HgAu4Ge2S7 (space group Cc); a fit to the RPA's screening (on r2SCAN's bands); inverse screening length 1.25 Å⁻¹
Sc2MoO6 (space group P321); a fit to the RPA's screening (on r2SCAN's bands); inverse screening length 1.41 Å⁻¹
ilmenite-type CuVO3 (space group R-3); a fit to the RPA's screening (on r2SCAN's bands); inverse screening length 1.41 Å⁻¹
InSbSe (space group Pnma); a fit to the RPA's screening (on r2SCAN's bands); inverse screening length 1.17 Å⁻¹
K2ZnSe2 (space group Ibam); a fit to the RPA's screening (on r2SCAN's bands); inverse screening length 1.16 Å⁻¹
cubic PbHfO3 (space group Pm-3m); a fit to the RPA's screening (on r2SCAN's bands); inverse screening length 1.38 Å⁻¹
Pm15SbSe8O48 (space group P1); a fit to the RPA's screening (on r2SCAN's bands); inverse screening length 1.38 Å⁻¹
Zn2Al2S5 (space group P2_1); a fit to the RPA's screening (on r2SCAN's bands); inverse screening length 1.26 Å⁻¹
LiCu2TaSe4 (space group P-42m); a fit to the RPA's screening (on r2SCAN's bands); inverse screening length 1.19 Å⁻¹
ZnScGaO4 (space group R3m); a fit to the RPA's screening (on r2SCAN's bands); inverse screening length 1.45 Å⁻¹
wulfenite (lead molybdate) (space group I4_1/a); a fit to the RPA's screening (on r2SCAN's bands); inverse screening length 1.32 Å⁻¹
Ho3ONSe2 (space group C2/m); a fit to the RPA's screening (on r2SCAN's bands); inverse screening length 1.29 Å⁻¹
MgZnSe2 (space group Pmn2_1); a fit to the RPA's screening (on r2SCAN's bands); inverse screening length 1.17 Å⁻¹
Ba2WO3F4 (space group Cc); a fit to the RPA's screening (on r2SCAN's bands); inverse screening length 1.38 Å⁻¹
RaLaAlO4 (space group P212121); a fit to the RPA's screening (on r2SCAN's bands); inverse screening length 1.40 Å⁻¹
Ag3AsSe4 (space group Pmn2_1); a fit to the RPA's screening (on r2SCAN's bands); inverse screening length 1.22 Å⁻¹